CoNi2Ga3 (P4/mmm) was studied in OFR2, where its atomic volume equals 12 Å³ per atom. Within r2SCAN meta-GGA, CoPt2AgAl4 (Pmmm) is found to have an atomic volume of 14 Å³ per atom.